CH2CC* + O* → CHCC* + OH* on Co(0001) by optB88-vdW//rev-vdW-DF2 (remark: not checked against measurements) → ΔE of reaction with adsorbates at infinite separation 0.50 eV
amorphous Si3N4 with 4.3 NH2 and 4.3 NH per nm², reaction N-H* + SiHCl3 → N-SiCl3* + H2, 1.16 nm² cell by ωB97M-V//r²SCAN+rVV10 (remark: not checked against measurements; its edge-sharing tetrahedra may be unusually reactive; one patch of a glass that a learned potential made; other bonds change too; the slab has a lower form) → reaction energy with the products still adsorbed, referenced to the separated reactants -1.20 eV, ΔE, separated reactants → separated products -1.09 eV, reaction energy for desorption of the gaseous product 0.11 eV
a-TiO2 with a surface OH coverage of 4.1 per nm², reaction O-H* + Ru(EtCp)2 → O-Ru(EtCp)* + EtCpH (Ru(EtCp)2 = bis(ethylcyclopentadienyl)ruthenium) at a full inhibitor layer of 3-hexyne (bound by hexyne + H* → C6H11*; 2.7 per nm²), less one molecule per cell,, 1.46 nm² cell by optB88-vdW//r²SCAN+rVV10 (remark: not checked against measurements; one patch of a glass that a learned potential made) → reaction energy with the products still adsorbed, referenced to the separated reactants -0.47 eV
surface reaction between MoOCl4* and AlH2* giving MoOCl3* and AlH2Cl* on molybdenum (110) by r²SCAN+rVV10//rev-vdW-DF2 (remark: this method puts whole depositions too far uphill) → ΔE of reaction with adsorbates at infinite separation -0.90 eV
W(110) (clean surface), reaction [C6H4N3]H* + HfCp(NMe2)3 → [C6H4N3]Hf(C5H5)(NMe2)2* + HNMe2 (HfCp(NMe2)3 = (cyclopentadienyl)tris(dimethylamido)hafnium) at a full inhibitor layer of benzotriazole (bound by benzotriazole → C6H5N3*; 2.0 per nm²), 1.48 nm² cell by optB88-vdW//r²SCAN+rVV10 (remark: not checked against measurements) → ΔE, separated reactants → separated products -0.65 eV
amorphous phase of GeO2, reaction Ge-O + HF → Ge-F + H-O of one molecule with one Ge-O bond, mean over 3 typical bonds by r²SCAN+rVV10 (remark: this method missed its lab check on reaction energies; a learned potential made the glass; at some sites the attacked bond doesn't fully break) → energy of the product minus that of the free molecule plus the empty glass -0.21 eV
amorphous Al2O3 with 7.2 OH per nm², reaction Si(nPr)Cl3 → Si(nPr)Cl2* + Cl* (Si(nPr)Cl3 = trichloro(propyl)silane), 1.11 nm² cell by HSE06-D3(BJ)//r²SCAN+rVV10 (remark: not checked against measurements; one patch of a glass that a learned potential made; the slab has a lower form) → reaction energy with the products still adsorbed, referenced to the separated reactants -0.54 eV
α-cristobalite SiO2(101) with a single-silanol density of 4.9 nm⁻², reaction O-SiHCl2* + H → O-SiCl2* + H2 (hydrogen abstraction by a radical; following O-H* + SiHCl3 → O-SiHCl2* + HCl; the grafted Si is bonded to one O of the surface), 1.63 nm² cell by HSE06-D3(BJ)//r²SCAN+rVV10 (remark: not checked against measurements) → E(separated products) − E(separated reactants) -0.49 eV, reaction energy from isolated reactants to adsorbed products (before desorption) -0.58 eV, ΔE for desorption of the volatile product 0.09 eV
CH2CHCHCHO* + O* → CH2CHCHCO* + OH* on Rh(211) by r²SCAN+rVV10//rev-vdW-DF2 (remark: not checked against measurements; the slab's lower magnetic state isn't used) → ΔE of reaction with adsorbates at infinite separation -0.10 eV
surface reaction (CH3)3CN(a) → CH3C(CH2)(CH3)N(a) + H(a) on the Si termination of hexagonal MoSi2(10-11) by RPBE//rev-vdW-DF2 (remark: not checked against measurements) → ΔE of reaction with adsorbates at infinite separation 0.37 eV
otherwise H-covered Si(001)-(2×1) with SB steps (nonrebonded), reaction SiCl2(g) → SiCl2* (addition to dangling bonds; the Si atom bridges the two sites) at two neighbouring atoms of a step's edge (bare Si and bare Si), 4.73 nm² cell by r²SCAN+rVV10 (remark: not checked against measurements) → E_rxn (product vs. separated reactants) -2.46 eV
CF2C(O)CHC(CF3)O(a) → CF2C(O)CHC(CF2)O(a) + F(a) on the Cu(111) facet by RPBE//rev-vdW-DF2 (remark: not checked against measurements) → ΔE of reaction with adsorbates at infinite separation 0.70 eV
the reaction NiI2* → NiI* + I* on Ni(111) by optB88-vdW//rev-vdW-DF2 (remark: this method puts whole depositions too far uphill) → ΔE of reaction with adsorbates at infinite separation 0.24 eV
the reaction cyclo[C(CH2CH3)(SiI3)CHCHCHCH]* → (EtCp)* + SiI3* on Ni-terminated δ-Ni2Si(100) (axes b < a < c) by optB88-vdW//rev-vdW-DF2 (remark: not checked against measurements) → ΔE of reaction with adsorbates at infinite separation -2.23 eV
HCOOH(a) → CHOH(a) + O(a) on the Ir(211) facet by r²SCAN+rVV10//rev-vdW-DF2 (remark: not checked against measurements) → ΔE of reaction with adsorbates at infinite separation -0.67 eV
bare Si(001)-2×1 surface, reaction PH3(g) → PH2* + H* (dissociative adsorption; PH2 goes to the Si atom and H to the Ga atom) at the two atoms of one dimer (bare Si and bare Ga), 2.36 nm² cell by HSE06-D3(BJ)//r²SCAN+rVV10 (remark: not checked against measurements) → E_rxn (product vs. separated reactants) -1.48 eV
the reaction Al(N(CH3)2)F2* → Al(N(CH3)2)F* + F* on Al-terminated γ-TiAl(110) by r²SCAN+rVV10//rev-vdW-DF2 (remark: this method puts whole depositions too far uphill; the slab's lower magnetic state isn't used) → ΔE of reaction with adsorbates at infinite separation 0.60 eV
reaction SiF* → F* + Si* on Si-terminated C54-TiSi2(111) precovered with 8.8 Si per nm², 1.36 nm² cell by RPBE//rev-vdW-DF2 (remark: not checked against measurements) → ΔE of reaction with adsorbates at infinite separation 0.07 eV
Cl atom transfer from adsorbed Al(CH3)2ClI to the Al-terminated θ-CuAl2(001) surface, leaving Al(CH3)2I* by RPBE//rev-vdW-DF2 (remark: this method puts whole depositions too far uphill) → ΔE of reaction with adsorbates at infinite separation 0.03 eV
a-MoO3 with 4.1 OH/nm² (Mo native oxide model), reaction MoO2Cl2 → MoO2Cl* + Cl*, 1.46 nm² cell by ωB97M-V//r²SCAN+rVV10 (remark: not checked against measurements; one patch of a glass that a learned potential made; the product isn't quite the equation's) → reaction energy with the products still adsorbed, referenced to the separated reactants -0.38 eV
reaction Ta((CH3)3CNH)(NH)* → Ta((CH3)3CNH2)N* on N-terminated ε-TaN(10-11) by rev-vdW-DF2 (remark: this method puts whole depositions too far uphill) → ΔE of reaction with adsorbates at infinite separation 0.44 eV
reaction Mo(NH2)* → Mo* + NH2* on Mo/N-terminated β-Mo2N(001) by rev-vdW-DF2 (remark: this method puts whole depositions too far uphill) → ΔE of reaction with adsorbates at infinite separation 0.45 eV
reaction cyclo[C(C)CCHC(CC)CHCH]* → CCHC(CC)CHCHCC* on Ru(0001) precovered with 9.8 O per nm², 1.02 nm² cell by r²SCAN+rVV10//rev-vdW-DF2 (remark: not checked against measurements; the layer rearranges into a higher form than its reference, and a lower one may exist; an adsorbed state may be short-lived) → ΔE of reaction with adsorbates at infinite separation 0.37 eV
O-covered TiN(111) (1 ML O in the sites the next N layer would occupy), 1/3 of the O carrying H, reaction OH* + H2 → H* + H2O, 0.93 nm² cell by r²SCAN+rVV10 (remark: not checked against measurements) → reaction energy with the products still adsorbed, referenced to the separated reactants 1.01 eV, ΔE, separated reactants → separated products 1.66 eV, reaction energy for desorption of the gaseous product 0.65 eV
TiBr4(a) + H(a) → TiBr3(a) + HBr(a) on Al3Ti(110) (Al-terminated) by optB88-vdW//rev-vdW-DF2 (remark: this method puts whole depositions too far uphill; the program warned about an electronic state) → ΔE of reaction with adsorbates at infinite separation 1.61 eV
bare NiSi(010) slab (Miller indices referred to the Pnma cell with b shortest), etch step XeF2(g) → 2 F (each on 1 Si) + Xe (on 1 Ni) (XeF2 breaking its Xe-F bond), 1.13 nm² cell by rev-vdW-DF2//r²SCAN+rVV10 (remark: not checked against measurements; the surface is metastable, as it has a lower form) → product energy with respect to the separated reactants -7.47 eV
the reaction CH3NC(CH2)N* → CH2CN* + CH3N* on Al-terminated RuAl(100) by RPBE//rev-vdW-DF2 (remark: not checked against measurements) → ΔE of reaction with adsorbates at infinite separation 0.93 eV
H-covered GaN(0001), reaction InCH3(g) + H* → InH(CH3)* (insertion in a surface bond) at a surface Ga atom, H on three top atoms in four, 1.05 nm² cell by RPBE//r²SCAN+rVV10 (remark: not checked against measurements; other bonds change too) → E_rxn (product vs. separated reactants) -1.00 eV
elementary step CH3NH* → CH2NH* + H* at the Co/Si-terminated (100) surface of CoSi by RPBE//rev-vdW-DF2 (remark: not checked against measurements) → ΔE of reaction with adsorbates at infinite separation 0.48 eV
bare monoclinic HfO2(-111), reaction Hf(NMe2)4 → Hf(NMe2)3* + NMe2* (dissociative adsorption), 1.31 nm² cell by rev-vdW-DF2//r²SCAN+rVV10 (remark: not checked against measurements; other bonds change too) → E_rxn (product vs. separated reactants) -2.46 eV
the reaction SiN(CH3)2* + H* → HN(CH3)2* + Si* on Si-terminated CoSi2(111) by RPBE//rev-vdW-DF2 (remark: not checked against measurements) → ΔE of reaction with adsorbates at infinite separation 0.29 eV
a-InGaZnO4 with a surface OH coverage of 6.9 per nm², reaction MoO2Cl2 → MoO2Cl* + Cl* at a full inhibitor layer of aniline (bound by aniline + OH* → C6H6N* + H2O; 4.3 per nm²), 1.16 nm² cell by rev-vdW-DF2//r²SCAN+rVV10 (remark: not checked against measurements; one patch of a glass that a learned potential made; the slab has a lower form) → reaction energy with the products still adsorbed, referenced to the separated reactants -0.40 eV